crystal & symmetry & theory & formation energy [eV per atom] \\
\hline
Ag3VO4 & C2/c & HSE06 & -1.16 \\